Simulation summary

Task: estimate the r²SCAN+rVV10 with HSE06 band edges result for NaBr(100) [Fm-3m] deposited on BaAgSb(0001) [P63/mmc], fit 2.
Answer: barrier height for holes going from NaBr to BaAgSb -4.89 eV and barrier height for electrons going from BaAgSb to NaBr 0.0882 eV

Q: What does r²SCAN+rVV10 with HSE06 band edges give for BiOBr(001) [P4/nmm] deposited on Sb2Se3(100) [Pnma]?
A: The barrier height for holes going from BiOBr to Sb2Se3 is -2.34 eV and the barrier height for electrons going from Sb2Se3 to BiOBr is -0.882 eV.

Task: estimate the r²SCAN+rVV10 with HSE06 band edges result for GaP(110) [F-43m] deposited on MoS2(0001) [R3m].
Answer: barrier height for holes going from GaP to MoS2 -0.145 eV and barrier height for electrons going from MoS2 to GaP 0.657 eV

Q: What does r²SCAN+rVV10 with HSE06 band edges give for P63/mmc BN(0001) on Pnma LaAsTe(101)?
A: The barrier height for holes going from BN to LaAsTe is -3.13 eV and the barrier height for electrons going from LaAsTe to BN is 1.93 eV.

Q: What does r²SCAN+rVV10 with HSE06 band edges give for SrO(100) [Fm-3m] deposited on MgCl2(0001) [P-3m1]?
A: The barrier height for holes going from SrO to MgCl2 is 4.22 eV and the barrier height for electrons going from MgCl2 to SrO is 2.00 eV.

Task: estimate the r²SCAN+rVV10 with HSE06 band edges result for Fm-3m SrF2(111) on P-3m1 CaMg2Sb2(0001).
Answer: barrier height for holes going from SrF2 to CaMg2Sb2 -6.09 eV and barrier height for electrons going from CaMg2Sb2 to SrF2 1.81 eV

Q: What does r²SCAN+rVV10 with HSE06 band edges give for Fm-3m NaF(100) on P212121 BaSiO3(001)?
A: The barrier height for holes going from NaF to BaSiO3 is -2.06 eV and the barrier height for electrons going from BaSiO3 to NaF is 0.318 eV.

Task: estimate the r²SCAN+rVV10 with HSE06 band edges result for AlAs(110) [F-43m] deposited on PbS(100) [Fm-3m].
Answer: barrier height for holes going from AlAs to PbS -0.182 eV and barrier height for electrons going from PbS to AlAs 1.35 eV

Q: What does r²SCAN+rVV10 with HSE06 band edges give for CdF2(110) [Fm-3m] deposited on SrZnF4(001) [I41/a]?
A: The barrier height for holes going from CdF2 to SrZnF4 is 0.405 eV and the barrier height for electrons going from SrZnF4 to CdF2 is -2.03 eV.

Q: What does r²SCAN+rVV10 with HSE06 band edges give for PbI2(0001) [P63mc] [4H polytype] deposited on YCuS2(001) [Pnma]?
A: The barrier height for holes going from PbI2 to YCuS2 is -0.718 eV and the barrier height for electrons going from YCuS2 to PbI2 is -1.17 eV.

Task: estimate the r²SCAN+rVV10 with HSE06 band edges result for RbCl(100) [Fm-3m] deposited on HfO2(11-1) [P21/c].
Answer: barrier height for holes going from RbCl to HfO2 -0.200 eV and barrier height for electrons going from HfO2 to RbCl 0.427 eV

Task: estimate the r²SCAN+rVV10 with HSE06 band edges result for CaS(100) [Fm-3m] deposited on FeP2(010) [Pnnm], fit 2.
Answer: barrier height for holes going from CaS to FeP2 -0.545 eV and barrier height for electrons going from FeP2 to CaS 1.24 eV

Q: What does r²SCAN+rVV10 with HSE06 band edges give for R-3c Ga2O3(0001) on F-43m BN(111)B?
A: The barrier height for holes going from Ga2O3 to BN is -4.14 eV and the barrier height for electrons going from BN to Ga2O3 is -5.29 eV.

Q: What does r²SCAN+rVV10 with HSE06 band edges give for Li2ZrF6(10-10) [P-31m] deposited on Ga2O3(10-11) [R-3c]?
A: The barrier height for holes going from Li2ZrF6 to Ga2O3 is -2.37 eV and the barrier height for electrons going from Ga2O3 to Li2ZrF6 is 1.98 eV.

Task: estimate the r²SCAN+rVV10 with HSE06 band edges result for CdO(100) [Fm-3m] deposited on Bi2SiO5(100) [Cmc21].
Answer: barrier height for holes going from CdO to Bi2SiO5 0.370 eV and barrier height for electrons going from Bi2SiO5 to CdO -2.49 eV

Q: What does r²SCAN+rVV10 with HSE06 band edges give for P-3m1 ZrS2(0001) on P-31m SrSb2O6(11-20)?
A: The barrier height for holes going from ZrS2 to SrSb2O6 is 1.96 eV and the barrier height for electrons going from SrSb2O6 to ZrS2 is -1.23 eV.

Q: What does r²SCAN+rVV10 with HSE06 band edges give for KBr(100) [Fm-3m] deposited on K2Se(111) [Fm-3m]?
A: The barrier height for holes going from KBr to K2Se is -1.93 eV and the barrier height for electrons going from K2Se to KBr is 0.621 eV.

Task: estimate the r²SCAN+rVV10 with HSE06 band edges result for BiVO4(010) [C2/c] deposited on ZnP2(001) [P43212].
Answer: barrier height for holes going from BiVO4 to ZnP2 -1.96 eV and barrier height for electrons going from ZnP2 to BiVO4 -0.950 eV

Q: What does r²SCAN+rVV10 with HSE06 band edges give for MgO(100) [Fm-3m] deposited on GaSb(110) [F-43m]?
A: The barrier height for holes going from MgO to GaSb is -2.03 eV and the barrier height for electrons going from GaSb to MgO is 4.05 eV.

Task: estimate the r²SCAN+rVV10 with HSE06 band edges result for LiF(100) [Fm-3m] deposited on GeO2(110) [P42/mnm], fit 3.
Answer: barrier height for holes going from LiF to GeO2 0.0563 eV and barrier height for electrons going from GeO2 to LiF 8.16 eV

Q: What does r²SCAN+rVV10 with HSE06 band edges give for CaCrO4(110) [I41/amd] deposited on GdVO4(110) [I41/amd], fit 2 (remark: 4f levels left out)?
A: The barrier height for holes going from CaCrO4 to GdVO4 is -0.300 eV and the barrier height for electrons going from GdVO4 to CaCrO4 is -1.20 eV.

Task: estimate the r²SCAN+rVV10 with HSE06 band edges result for Pm-3m ScF3(110) on R3m BaTiO3(11-20).
Answer: barrier height for holes going from ScF3 to BaTiO3 -3.20 eV and barrier height for electrons going from BaTiO3 to ScF3 1.93 eV

Task: estimate the r²SCAN+rVV10 with HSE06 band edges result for BiVO4(010) [C2/c] deposited on C(100) [Fd-3m].
Answer: barrier height for holes going from BiVO4 to C -1.96 eV and barrier height for electrons going from C to BiVO4 -4.13 eV

Q: What does r²SCAN+rVV10 with HSE06 band edges give for Lu2O3(110) [Ia-3] deposited on ScTaO4(110) [P2/c]?
A: The barrier height for holes going from Lu2O3 to ScTaO4 is 0.309 eV and the barrier height for electrons going from ScTaO4 to Lu2O3 is 0.232 eV.

Q: What does r²SCAN+rVV10 with HSE06 band edges give for CuInSe2(110) [I-42d] deposited on CdS(110) [F-43m]?
A: The barrier height for holes going from CuInSe2 to CdS is 1.14 eV and the barrier height for electrons going from CdS to CuInSe2 is -0.230 eV.
As measured, the interface of CdS with CuInSe2 (chalcopyrite) has a valence band offset of 0.8 eV (in size, single crystal, (011) face, 298 K, CdS deposited at room temperature, non-reactive interface, photoelectron spectroscopy) and a conduction band offset of 0.7 eV (in size, single crystal, (011) face, 298 K, CdS deposited at room temperature, non-reactive interface, photoelectron spectroscopy).

Q: What does r²SCAN+rVV10 with HSE06 band edges give for KI(100) [Fm-3m] deposited on MgTe2(100) [Pa-3]?
A: The barrier height for holes going from KI to MgTe2 is -1.26 eV and the barrier height for electrons going from MgTe2 to KI is 1.71 eV.

Task: estimate the r²SCAN+rVV10 with HSE06 band edges result for LiF(100) [Fm-3m] deposited on ZnAs2(100) [P21/c].
Answer: barrier height for holes going from LiF to ZnAs2 -5.41 eV and barrier height for electrons going from ZnAs2 to LiF 5.56 eV

Q: What does r²SCAN+rVV10 with HSE06 band edges give for Dy2O2Te(103) [I4/mmm] deposited on PbS(110) [Fm-3m] (remark: 4f levels left out)?
A: The barrier height for holes going from Dy2O2Te to PbS is 0.138 eV and the barrier height for electrons going from PbS to Dy2O2Te is 1.36 eV.

Q: What does r²SCAN+rVV10 with HSE06 band edges give for KCl(110) [Fm-3m] deposited on Na2Te(110) [Fm-3m], fit 3?
A: The barrier height for holes going from KCl to Na2Te is -3.16 eV and the barrier height for electrons going from Na2Te to KCl is 0.710 eV.

Q: What does r²SCAN+rVV10 with HSE06 band edges give for Fm-3m SrF2(111) on P63/mmc Sc2O2S(0001)?
A: The barrier height for holes going from SrF2 to Sc2O2S is -4.40 eV and the barrier height for electrons going from Sc2O2S to SrF2 is 1.43 eV.

Q: What does r²SCAN+rVV10 with HSE06 band edges give for ZnSe(100) [F-43m] deposited on FeP2(101) [Pnnm]?
A: The barrier height for holes going from ZnSe to FeP2 is -0.473 eV and the barrier height for electrons going from FeP2 to ZnSe is 0.254 eV.

Task: estimate the r²SCAN+rVV10 with HSE06 band edges result for LiCl(100) [Fm-3m] deposited on PdSe(001) [P42/mbc].
Answer: barrier height for holes going from LiCl to PdSe -2.86 eV and barrier height for electrons going from PdSe to LiCl 4.13 eV